strontium aluminum ruthenium oxide Sr4AlRuO8 in Cmmm by r²SCAN -> elastic modulus c44 72.4 GPa, elastic modulus c55 82.2 GPa, elastic modulus c66 72.2 GPa
Mn2Co2Ni2InAl in P-4m2 by r²SCAN -> C_abs/V of a small sphere in water (400–700 nm) 15 μm²/μm³, C_abs/V of a small sphere in water (700–1350 nm) 8.0 μm²/μm³
hafnium palladium aluminum antimonide Hf2Pd2AlSb in I-42d by r²SCAN -> bulk/shear modulus ratio 2.13, vl 4.72 km/s, transverse speed of sound 2.54 km/s, average sound speed v_avg 2.84 km/s, Debye temperature (ΘD) 309 K, minimum lattice thermal conductivity 0.73 W m⁻¹ K⁻¹
PZT 80/20 in Cm by r2SCAN shifted to the HSE06 gap -> direct-transition absorption onset at α = 1 × 10⁴ cm⁻¹ 4.03 eV, calculated energy difference ΔE (absorption onset minus band gap) 0.03 eV, direct-transition absorption onset at α = 10 × 10⁴ cm⁻¹ 4.62 eV, direct-transition absorption coefficient α(589 nm) 0.00 per μm, theoretical maximum power conversion efficiency of a 0.5 μm thick solar cell from direct absorption 0.0 %
Mn-Ru-Rh compound Mn2RuRh in P4/mmm by r²SCAN -> elastic modulus c11 276 GPa, elastic modulus c12 160 GPa, elastic modulus c13 153 GPa, elastic modulus c33 283 GPa, elastic modulus c44 134 GPa, elastic modulus c66 137 GPa
Nb-Co-Ru compound Nb2Co3Ru3 in Pmmm, 99Ru Mössbauer spectrum by r²SCAN -> ⟨δ⟩ relative to Ru metal 0.05 mm/s
strontium manganese oxide SrMn6O12 in C2/m by r2SCAN+U -> elastic modulus c11 209 GPa, elastic modulus c12 74.6 GPa, elastic modulus c13 105 GPa, elastic modulus c22 327 GPa, elastic modulus c23 106 GPa, elastic modulus c33 211 GPa
hafnium titanium nitride HfTiN in Pmn2_1 by r²SCAN -> elastic modulus c44 129 GPa, elastic modulus c55 146 GPa, elastic modulus c66 147 GPa